r2SCAN ΔSCF run on a-Ga-Zn-O (cation ratio Ga:Zn = 5:1), O atom (of a hydroxyl; neighbours Zn at 1.98 Å (which has 5 O), Ga at 2.11 Å (5 O), Ga at 2.18 Å (5 O); H at 0.969 Å; 0.97 Å from the defect) at interstitial H (charge +1; as a hydroxyl; nearest metals Ga at 2.4 Å, Zn at 2.4 Å, Ga at 2.6 Å, Ga at 3.1 Å and Ga at 3.2 Å) (remark: a learned potential made the glass; without the cell's charged background, about 0.2 eV higher per unit of positive charge) finished: core-level O 1s binding-energy shift (relative to its element's mean in the defect-free film) = 1.43 eV
ωB97M-V//ωB97X-D3(BJ) run on gas-phase dissociation ZnCl2(SMe2) → ZnCl(SMe2) + Cl (remark: not checked against measurements) finished: bond dissociation energy at 0 K = 4.60 eV
r2SCAN+rVV10 run on a-SiC:H with 42 at.% H (modeled as Si₄₀C₄₄H₆₀), reaction Si-Si + HCl → Si-Cl + H-Si of one molecule with one Si-Si bond, one typical site, d(Si–Si) = 2.39 Å, attacked Si coordination 1 H + 2 C + 1 Si, leaving Si coordination 2 C + 2 Si, angles to the bond at the leaving atom 95°, 115°, 130° (remark: the glass is a bond-switching model; the highest of 2 saddles) finished: zero-point correction to the transition-state energy (relative to the free gas and the empty glass) = -0.02 eV
harmonic transition-state theory on optB88-vdW//rev-vdW-DF2 run on the reaction Al(N(CH3)2)2* + TaCl5* → Al(N(CH3)2)2Cl* + TaCl4* on Al-terminated Al3Ta(110) (remark: the same calculation in rev-vdW-DF2 missed its lab check on barriers; a lower minimum lies just before the saddle) finished: log10 of the forward rate constant in s⁻¹ (200 °C, per site at unit coverages) = 12.1, log10 of the forward rate constant in s⁻¹ (300 °C, per site at unit coverages) = 12.1, log10 of the forward rate constant in s⁻¹ (400 °C, per site at unit coverages) = 12.0
r2SCAN+rVV10 run on amorphous Al₂O₃ surface with an OH density of 7.2 nm⁻², reaction SiMe3Cl → SiC3H9* + Cl* (SiMe3Cl = chlorotrimethylsilane), 1.11 nm² of surface per supercell (remark: one patch of a glass that a learned potential made; the slab has a lower form) finished: Bader charge of the reacting O atom at the transition state = -1.44 e, Bader charge of the reacting Si atom at the transition state = 2.93 e, Bader charge of the reacting Cl atom at the transition state = -0.76 e
r²SCAN run on B solute at the Σ3 (112)[1-10] STGB in fcc Cu, substitutional at the most compressed Cu site, one solute per 0.63 nm² (remark: this method missed its lab check) finished: segregation energy from an interstitial site in bulk Cu (negative if bound) = -0.60 eV
HSE06+rVV10 on r2SCAN+rVV10 geometries run on one Ir atom on suspended single-layer h-BN with a 21.8° tilt GB made of 5-7 rings, N-N bonded (remark: not checked against measurements; the highest hop lies on one face, not in the crossing) finished: barrier to pass through the sheet from its deepest site = 2.11 eV
optB88-vdW//rev-vdW-DF2 run on the reaction CH3CH* → CH3C* + H* on Sc/Si-terminated ScSi(010) (axes c < a < b) (remark: not checked against measurements) finished: reaction energy (each species adsorbed separately) = -0.37 eV
r2SCAN-D4//ωB97X-D3(BJ) run on gaseous HfCl3(OSiH3), name: trichloro(siloxo)hafnium (remark: not checked against measurements) finished: vertical ionization energy = 10.60 eV, adiabatic ionization energy = 10.60 eV, adiabatic electron affinity = 0.86 eV, anion vertical detachment energy = 2.33 eV
PBEsol run on wurtzite AlN with 25% Ca and 12.5% Ta on the cation sublattice, unstressed, disorder represented by a single Al₃₀Ca₁₂Ta₆N₄₈ quasirandom cell (remark: the same calculation in r2SCAN+rVV10 missed its lab check) finished: optical permittivity perpendicular to c = 5.58, optical permittivity along c = 5.82
CCSD(T)//ωB97X-D3(BJ) run on process e⁻ + SO(OH) → SO + OH⁻ (dissociative attachment, gas phase) (remark: not checked against measurements) finished: thermochemical threshold energy at 0 K = 1.06 eV
r²SCAN run on substitutional Cl on the O site in amorphous Ga-Zn-O (Ga:Zn = 1:2), fourfold oxygen site, Zn–O bonds of 1.90, 1.92, 1.95 and 2.04 Å before substitution, εF at the CBM, ½Cl₂ and ½O₂ as references (remark: a learned potential made the glass; not checked against measurements; one site in one model) finished: formation energy (charge -1) = 2.57 eV
r2SCAN+rVV10 run on 180° domain wall on the (010) plane of Pca2_1 ZrO₂, tetragonal pattern unchanged, polar layers kept in register, +2% biaxial strain in the plane normal to the polar axis (remark: not checked against measurements) finished: calculated band gap (of a single domain, on the supercell's k-mesh) = 4.4 eV, calculated band gap (with the walls, on the supercell's k-mesh) = 4.3 eV, valence band edge relative to a single domain's = 0.12 eV, conduction band edge relative to a single domain's = 0.01 eV
CCSD(T)//ωB97X-D3(BJ) run on the gas-phase dissociation GeOCl → GeO + Cl (remark: not checked against measurements) finished: bond dissociation energy at 0 K = 1.25 eV
rev-vdW-DF2//r2SCAN+rVV10 run on dimer-reconstructed Si(100)-(2×1) surface with each dimer atom capped by one F, etch step (*Si)2(*SiF)Si• + PF5(g) → (*Si)2(*SiF)SiF + PF4(g) (the dangling bond taking F from PF5), periodic surface cell, 1.18 nm² in area (remark: r2SCAN+rVV10 missed its lab check on barriers; its electronic state is in doubt; semilocal DFT tends to lower or remove radicals' barriers; the path was followed in a higher electronic state) finished: activation barrier (from the adsorbed state) = 0.57 eV, transition-state energy (relative to the separated reactants) = 0.32 eV, reverse barrier (from the adsorbed products) = -0.01 eV
LAK on r2SCAN geometries run on amorphous 1:3:2 indium-gallium-zinc oxide, In atom (bonded to 6 O at 2.14 to 2.26 Å), undefected host, quenched structure no. 2 (remark: such values missed their lab check, which had only other elements; a learned potential made the glass) finished: quadrupole coupling C_Q of ¹¹⁵In = 116 MHz
ωB97M-V//ωB97X-D3(BJ) run on gaseous AuMe2⁺, cation of: dimethylgold finished: ground-state spin multiplicity = 1
B3LYP-D4/C-PCM run on first transition state in the aqueous cleavage of the Si-O bond of Si(OH)2-O in the ring Si(OH)2O(SiH2O)2 (a cluster model of strained SiO2) by HF, 3 further explicit waters, etchant at 1 mol/L, associative path; at this point: Si-F forms and 2 H transfers finished: Si-O distance (bond to the leaving group) = 1.682 Å, magnitude of the imaginary frequency = 170 cm-1, Si-F distance (forming bond) = 2.134 Å, angle between the forming bond and the bond to the leaving group = 177 degrees
r2SCAN molecular dynamics run on magnesia in Fm-3m, lattice O atom given an initial recoil energy, 6-fold coordinated by Mg, 184 atoms in the cell, 0 K, knock-on direction ≈3° from [110] and 44° from an outward bond vector, O atom 3.0 Å ahead and 0.2 Å off that line (remark: this method missed its lab check in oxides) finished: threshold displacement energy (for any lasting damage) = 19.7 eV, threshold displacement energy (for a Frenkel pair, not necessarily of the struck atom) = 19.7 eV
PBEsol run on polar o-ZrO₂ with 12.5% of the cations replaced by La and 3.12% of the O sites left vacant as compensation, single-domain (001) epitaxial film at 0% in-plane biaxial strain, single Zr₂₈La₄O₆₂ SQS, 1 ∥ long axis, 3 ∥ polarization defined relative to the fluorite phase (remark: not checked against measurements; the polar phase is strongly distorted) finished: piezoelectric constant e33 = -0.15 C/m², piezoelectric constant e31 = 0.07 C/m², piezoelectric constant e32 = -0.62 C/m², piezoelectric constant e15 = 0.20 C/m², piezoelectric constant e24 = 0.90 C/m²
r²SCAN run on low-density amorphous InGaZnO₄ (4.75 g/cm³), In atom (bonded to 5 O at 2.06 to 2.19 Å), undefected host, quenched structure no. 4 (remark: such values missed their lab check, which had only other elements; a learned potential made the glass) finished: quadrupole coupling C_Q of ¹¹⁵In = 279 MHz, field-gradient asymmetry η = 0.68
optB88-vdW//rev-vdW-DF2 run on the reaction CHOH* → CH* + OH* on Si-terminated tetragonal WSi2(112) (remark: not checked against measurements; the surface itself rearranges) finished: reaction energy (each species adsorbed separately) = -1.98 eV
RPBE run on fcc Rh(111) / Rh2Si-terminated MnP-type RhSi(101) junction, bottom-up, matched 12:3 in-plane cells, ≤ 2.4% lattice strain, aligned close-packed directions (remark: the same calculation in r2SCAN missed its lab check; an idealized interface) finished: work of adhesion (between the lower Rh and the upper RhSi) = 2.98 J/m²
r2SCAN+rVV10 run on one Mo atom on suspended graphene bearing a triple-vacancy defect (remark: this method missed its lab check; may not be converged) finished: energy relative to the free atom (at the transition state for passing through) = -7.48 eV, energy relative to bulk Mo (at the transition state for passing through) = -1.49 eV, energy relative to an adatom on the pristine sheet (at the transition state for passing through) = -7.19 eV
transition-state theory with Eckart tunneling on CCSD(T)//ωB97X-D3(BJ) run on the gas-phase protolysis HfI4 + N2H4 → Hf(NH2NH)I3 + HI (remark: the same calculation in ωB97M-V missed its lab check on rates; its basis overbinds saddles with such heavy atoms, so the barrier is probably too low) finished: log10 of the rate constant in cm³ molecule⁻¹ s⁻¹ (100 °C, high-pressure limit) = -13.0, log10 of the rate constant in cm³ molecule⁻¹ s⁻¹ (200 °C, high-pressure limit) = -13.1, log10 of the rate constant in cm³ molecule⁻¹ s⁻¹ (300 °C, high-pressure limit) = -13.2, log10 of the rate constant in cm³ molecule⁻¹ s⁻¹ (400 °C, high-pressure limit) = -13.2
RPBE//rev-vdW-DF2 run on reaction Al(MeCp)(CH3)* → Al(MeCp)* + CH3* on Al/Sc-terminated Al3Sc(111) finished: activation barrier from the adsorbed reactant = 0.55 eV
r2SCAN on r2SCAN+rVV10 geometries run on clean NiAl(110), C atom (bonded to 2 H and O, and to Ni of the surface) of intact adsorbed HCHO, 1.08 nm⁻² coverage finished: Bader charge of C (ground state) = 0.22 e, Bader charge of C (with the core hole, counting its charge) = -0.64 e, adsorbate's gain of Bader electrons with the core hole (which overstates the charge transfer) = 0.73
rev-vdW-DF2 with HSE06 band edges run on ferroelectric LiTaO3 in R3c, Y on Li's site, with the pure elements as reservoirs (remark: not checked against measurements) finished: formation energy with Fermi level in mid gap = -3.90 eV, most stable charge with Fermi level in mid gap = 2 e
ωB97X-D3(BJ) run on the gas-phase protolysis Rh(Me-amd)(CO)2 + HCl → RhCl(CO)2 + HMe-amd, HMe-amd: N,N'-dimethylacetamidine, Me-amd: N,N'-dimethylacetamidinate finished: Rh-Cl distance (new bond in the first product) = 2.24 Å, Rh-Cl Mayer bond order (new bond in the first product) = 0.84, Hirshfeld charge on the Rh in the first product = 0.27 e, H-N distance (new bond in the second product) = 1.00 Å, H-N Mayer bond order (new bond in the second product) = 0.97
r2SCAN+rVV10 run on Pca2_1 Hf₀.₅Zr₀.₅O₂ (111) slab in vacuum (5 cation layers), Ps along c, interleaved Hf and Zr atomic layers, H⁺(ads) on the negative surface and OH⁻(ads) on the positive, 1 each per 45 Å² cell (remark: not checked against measurements; sensitive to the arrangement of H) finished: vacuum level at the polarization's positive face minus that at its negative face = 0.54 eV, change in ionisation energy from the bare film (from the bulk band edge, mean of both faces) = -0.62 eV
scalar-relativistic Hartree-Fock run on free pair of neutral nickel and mercury atoms, pair energy minus the sum of the isolated-atom energies, lowest state found (remark: not checked against measurements) finished: interaction energy (0.8 Å apart) = 467.6 eV, interaction energy (0.9 Å apart) = 288.0 eV, interaction energy (1 Å apart) = 183.4 eV, interaction energy (1.1 Å apart) = 119.5 eV, interaction energy (1.2 Å apart) = 79.44 eV, interaction energy (1.3 Å apart) = 53.45 eV
r²SCAN run on Ir in Fm-3m, interstitial C, 108-site supercell (remark: not checked against measurements) finished: site preference energy (by which it's more stable than C off-centre on a vacant Ir site, with any replaced atom going to the bulk) = 0.56 eV